First-principles data

Crystal, Symmetry, System, Functional, "Nearest-neighbour Gd–P distance, charge state 0 [Å]", Displacement of Gd from the lattice site in charge state 0 [Å]
ordered In0.5Al0.5P, "P-4m2, no. 115", Gd substitutional on In, HSE06, 2.67, 0.02